| Crystal | Space group | System | Functional | Valence band maximum below the vacuum level [eV] |
|---|---|---|---|---|
| Bi3O2Cl2F3 | P-1 | (001) surface | r2SCAN+rVV10 | 7.5 |
| rutile magnesium difluoride (110) | No. 136 | - | r2SCAN meta-GGA | 9.3 |